{"formula": "gamma′-trinickel aluminide", "sg": "#221", "experiment": "formation enthalpy = -37.6 kcal/mol, or -0.408 eV/atom (Cu3Au type)", "xc": "HSE06+D3", "formation enthalpy [eV atom⁻¹]": -0.51}